Calculated properties

At the r2SCAN+rVV10 level, the band of the bend of OH bonded to Si (mixed with the Si-O stretch of OH bonded to Si; the lower in wavenumber of 2 such; one mode per cell) at the reacting site after the step O-H* + O-Hf(OH)3* → (O)2Hf(OH)2* + H2O (earlier: HfCl4 binds at O-H and loses Cl as HCl, then H2O replaces the grafted group's Cl with OH, releasing HCl (three times)) on amorphous SiO2 with 4.1 OH/nm² (1.5 nm² cell) (remark: not checked against measurements; one small patch, and a learned potential made the glass; the product may have lower forms) shows an infrared intensity I⊥ (per cell, field perpendicular to the surface plane) of 15 km/mol.
According to r2SCAN+rVV10, the band of the antisymmetric N-H stretch of weakly hydrogen-bonded NH2 bonded to Si (one mode per cell) at the reacting site after the step N-HfCl3* + N2H4 → N-HfCl2(NHNH2)* + HCl (earlier: HfCl4 binds at N-H and loses Cl as HCl) on (0001)-oriented β-Si3N4 with 6.0 NH2 and 6.0 NH surface species per nm² (1.5 nm² cell) (remark: not checked against measurements; the product may have lower forms) has an infrared intensity I⊥ (per cell, field perpendicular to the surface plane) of 5.4 km/mol.
At the r2SCAN+rVV10 level, the band of the antisymmetric C-H stretch of CH3 bonded to Si (mixed with the antisymmetric C-H stretch of CH3 bonded to N; 4 modes per cell) at the reacting site after the step SiMe2(NMe2)2 → SiMe2(NMe2)* + NMe2* on (0001)-oriented α-Al2O3 with a bare surface (1.4 nm² cell) (remark: not checked against measurements; other bonds also changed, which the equation doesn't show; the product may have lower forms) shows an infrared intensity I⊥ (per cell, field perpendicular to the surface plane) of 11 km/mol.
At the PBEsol level, the band of the Si-Si stretch of SiH bonded to two Cl and Si (mixed with the symmetric Si-Cl stretch of Cl bonded to Si; motion of the slab's own bonds; one mode per cell) at the reacting site after the step SiH2Cl2(g) → SiHCl2* + H* (at two neighbouring top atoms (bare Si and bare Si)) on (111)-oriented silicon with hydrogen surface termination outside the reaction site (1.2 nm² cell) (remark: not checked against measurements; the product may have lower forms; less sure, as it couples to atoms that were held; rough, from few k-points) shows an infrared intensity per cell, sum of the two in-plane polarizations of 1.2 km/mol.
At the PBEsol level, the band of the Zn-C stretch of CH2 bonded to C and Zn (mixed with the Ga-O stretch of O bonded to Ga, In and Zn; one mode per cell) at the reacting site before the step O-H* + O-ZnEt* → (O)2Zn* + C2H6 (earlier: ZnEt2 binds at O-H and loses Et as C2H6) on amorphous InGaZnO4 with 6.9 OH per nm² (1.2 nm² cell) (remark: not checked against measurements; one small patch, and a learned potential made the glass; rough, from few k-points) shows an infrared intensity per cell, sum of the two in-plane polarizations of 49 km/mol.
At the r2SCAN+rVV10 level, the band of the symmetric Ti-Cl stretch of Cl bonded to Ru and Ti (mixed with the Ru-Cl stretch of Cl bonded to Ru and Ti; one mode per cell) at the reacting site before the step TiCl3* → TiCl2* + Cl* (earlier: TiCl4 dissociates at its bond to Cl) on clean (0001) surface of ruthenium (1.0 nm² cell) (remark: not checked against measurements) shows an infrared intensity I⊥ (per cell, field perpendicular to the surface plane) of 11 km/mol.